DFT results

| compound | system | method | remark | result |
|---|---|---|---|---|
| amorphous HfO2 on monolayer MoS2 | O atom (bonded to 3 Hf at 2.15 to 2.31 Å; 0.0 Å from the defect's centre; 2.0 Å into the amorphous HfO2 from the interface) at an O dangling bond (backed by three Hf) (charge -1; 2.0 Å into the amorphous HfO2 from the interface) in a stack | HSE06 ΔSCF on HSE06+D3(BJ) geometries | atoms' shifts narrowly missed their lab check; one small model of the interface | O 1s core-level shift with respect to the mean binding energy in the interior of a-HfO2 without the defect -0.71 eV |
| amorphous Al2O3 on amorphous In3GaZn2O8 | O atom (bonded to 2 Ga at 1.81 to 1.91 Å and 1 Zn at 1.94 Å; 2.7 Å from the defect's centre; 2.3 Å into the amorphous In3GaZn2O8 from the interface) at an O vacancy with added NH (charge +3; spin moment 1 μB; 1.0 Å into the amorphous In3GaZn2O8 from the interface) in a stack | PBEsol ΔSCF on HSE06 geometries | atoms' shifts narrowly missed their lab check; one small model of the interface; the mean of any spin-split line; includes a wider rearrangement of the stack; atoms move off their sites | O 1s core-level shift with respect to the mean binding energy in the interior of a-In3GaZn2O8 without the defect 0.69 eV |
| TaN(001)/amorphous Al2O3/TaN(001) with an excess of 4.8 O atoms nm⁻² | O atom (bonded to 3 Al at 1.77 to 2.11 Å; 2.1 Å from the defect's centre; 3.4 Å into the amorphous Al2O3 from the electrode's outer plane) at an O vacancy (2.0 Å into the amorphous Al2O3 from the electrode's outer plane) in a stack | LAK ΔSCF on r2SCAN geometries | atoms' shifts narrowly missed their lab check; one small model of the interface; the stack has a lower, rebuilt form; includes a wider rearrangement of the stack | O 1s core-level shift relative to the same atom in the defect-free structure 0.51 eV |
| amorphous InGaZnO4 capped with amorphous Al2O3 | O atom (bonded to 1 H at 1.00 Å and 3 Ga at 1.95 to 2.12 Å; bonded to the added H; 4.1 Å into the amorphous InGaZnO4 from the interface) at N on O's site with added H (charge +6; 3.7 Å into the amorphous InGaZnO4 from the interface) in a stack | r2SCAN ΔSCF on HSE06 geometries | atoms' shifts narrowly missed their lab check; one small model of the interface; includes a wider rearrangement of the stack; an unsure alignment; atoms move off their sites | O 1s core-level shift with respect to the mean binding energy in the interior of a-InGaZnO4 without the defect 3.47 eV |
| SiO2/Si(001) structure after nitridation | added O atom (bonded to 1 H at 0.96 Å and 1 Si at 1.61 Å with an angle of 123°; 5.0 Å into the amorphous SiO2 from the interface) at a Si dangling bond (backed by three O) with added OH (charge 0; 5.4 Å into the amorphous SiO2 from the interface) in a stack | HSE06 ΔSCF | atoms' shifts narrowly missed their lab check; one small model of the interface | O 1s core-level shift with respect to the mean binding energy in the interior of a-SiO2 without the defect -0.12 eV |
| hydroxylated bixbyite In2O3(111) surface with 3.4 bridging OH groups per nm² | O atom (in CHO2; bonded to C, and to In of the surface; one of 2 alike) of the adsorbed product of the step OH* + HCOOH → O2CH* + H2O, surface concentration Γ = 0.56 nm⁻² | r2SCAN ΔSCF on r2SCAN+rVV10 geometries | not checked against measurements; the product may have lower forms | ΔBE(O 1s) vs. O bonded to C in HCOOH(g) -2.48 eV; initial-state contribution to the O 1s core-level shift relative to O bonded to C in gas-phase HCOOH -0.45 eV; O 1s core-level shift minus its initial-state part, relative to O bonded to C in gas-phase HCOOH -2.03 eV |
| amorphous In-Ga-Zn-O (In:Ga:Zn = 2:1:2) | O atom (neighbours In at 2.02 Å (which has 5 O), In at 2.16 Å (5 O), In at 2.24 Å (4 O); 3.88 Å from the defect) at an O vacancy holding one H (charge -1; as H on metal; the missing O was bonded to 3 In and 1 Ga; nearest metals Ga at 1.8 Å, In at 2.2 Å, In at 2.4 Å, In at 2.5 Å and Ga at 3.4 Å) | LAK ΔSCF on r2SCAN geometries | not checked against measurements; a learned potential made the glass; it may ionize in a larger cell; metals trap two of the electrons, and in HSE06 such forms are almost never as stable as charge +1; without the cell's charged background, about 0.2 eV higher per unit of positive charge | O 1s core-level binding energy shift relative to the O average in the defect-free film -0.85 eV |
| amorphous Al2O3 capped with amorphous HfO2 | O atom (bonded to 3 Hf at 2.03 to 2.18 Å; 3.8 Å from the defect's centre; 3.9 Å into the amorphous HfO2 from the interface) at an O vacancy (charge -2; 0.5 Å into the amorphous HfO2 from the interface) in a stack | r2SCAN ΔSCF on HSE06 geometries | atoms' shifts narrowly missed their lab check; one small model of the interface; includes a wider rearrangement of the stack | O 1s core-level shift relative to the same atom in the defect-free structure -0.83 eV |